DFT results

| compound | case | method | result |
|---|---|---|---|
| an intermediate of the gas-phase ligand exchange AlH(CH3CH(CH3)O)(CH3) + BH3 → AlH2(CH3CH(CH3)O) + BH2CH3 | singlet, with both the old and the new bonds | ωB97X-D3(BJ) | entropy relative to the separated reactants at 298 K and 1 bar -166.2 J/(mol K); r(Al–B) for the extra bond linking the two reactants 2.16 Å; Mayer bond order of the additional Al–B bond between the two reactants 0.39; Hirshfeld charge of the first reactant fragment 0.21 e |
| intermediate structure of the gas-phase ligand exchange ZrF₄ + Al(N(CH₃)₂)3 ⟶ Zr(N(CH₃)₂)F₃ + Al(N(CH₃)₂)2F | total spin 0, having both the existing and the new bonds | ωB97X-D3(BJ) | entropy relative to the separated reactants at 298 K and 1 bar -176.5 J/(mol K); r(Zr–N) for the extra bond linking the two reactants 2.38 Å; Mayer bond order of the additional Zr–N bond between the two reactants 0.41; Hirshfeld charge of the first reactant fragment -0.25 e |
| the product complex of the gas-phase protolysis Mo(N(CH3)2)4 + HCOOH → Mo(N(CH3)2)3(HCOO) + HN(CH3)2 | singlet | ωB97X-D3(BJ) | entropy relative to the separated reactants at 298 K and 1 bar -181.9 J/(mol K); Hirshfeld charge of the first reactant fragment 0.23 e |
| pre-reaction complex of the gas-phase protolysis In(CH₃)₃ + (CH₃)₃CNH₂ → In((CH₃)₃CNH)(CH₃)₂ + CH₄ | 2S+1 = 1 | ωB97X-D3(BJ) | entropy relative to the separated reactants at 298 K and 1 bar -174.7 J/(mol K); Hirshfeld charge of the first reactant fragment -0.26 e |
| reactant adduct in the vapor-phase ligand-exchange step ReCl₅ + BH₃ → ReHCl₄ + BH₂Cl | triplet electronic state | ωB97X-D3(BJ) | entropy relative to the separated reactants at 298 K and 1 bar -115.1 J/(mol K); Hirshfeld charge of the first reactant fragment 0.31 e; Nα − Nβ on the first reactant fragment 1.98 |
| product-side complex of the gas-phase protolysis PtF₆ + CH₃CH(CH₃)OH = Pt(CH₃CH(CH₃)O)F₅ + HF | triplet electronic state | ωB97X-D3(BJ) | entropy relative to the separated reactants at 298 K and 1 bar -132.2 J/(mol K); Hirshfeld charge of the first reactant fragment -0.44 e; Nα − Nβ on the first reactant fragment 1.05 |
| precursor complex for the gas-phase ScBr₃ + SiF₂ → Sc(SiBrF₂)Br₂ insertion | 2S+1 = 1 | ωB97X-D3(BJ) | entropy relative to the separated reactants at 298 K and 1 bar -153.1 J/(mol K); r(Sc–F) for the extra bond linking the two reactants 2.05 Å; Mayer bond order of the additional Sc–F bond between the two reactants 0.36; Hirshfeld charge of the first reactant fragment -0.01 e |
| product complex (PC) for the ligand exchange RuHCl(CO)₃(g) + AlH₃(g) → RuH₂(CO)₃(g) + AlH₂Cl(g) | 2S+1 = 1 | ωB97X-D3(BJ) | entropy relative to the separated reactants at 298 K and 1 bar -159.2 J/(mol K); r(Ru–Al) for the extra bond linking the two reactants 2.47 Å; Mayer bond order of the additional Ru–Al bond between the two reactants 0.58; r(Ru–H) for the extra bond linking the two reactants 1.76 Å; Mayer bond order of the additional Ru–H bond between the two reactants 0.46; Hirshfeld charge of the first reactant fragment -0.01 e |